DFT results

Compound, Case, Method, Remark, ⁶⁹Ga quadrupolar coupling constant CQ [MHz]
wurtzite gallium nitride, "B(Ga)–Mn(Ga) complex, charge 0, spin 2, about C1 symmetry, nucleus: Ga with 4 N at 1.95 to 1.96 Å, 3.18 Å from the atom with the most spin", DD-PBE0 on HSE06 geometries, "the sign means little, as η is near 1", 1.57